Calculated properties

Within DFT-r2SCAN, CoNiAgSb4 [C2/m] (+0.5% biaxial strain in the (010) plane) is found to have a first-shell Co bond distance (max.) of 2.843 Å.